[r²SCAN] Zn2Ir4FeTi (space group P4/mmm, #123): elastic shear modulus = 113 GPa, Young modulus = 295 GPa, transverse contraction ratio = 0.30, theoretical density = 15.1 g/cm3, bulk modulus = 249 GPa, universal anisotropy index A^U = 0.50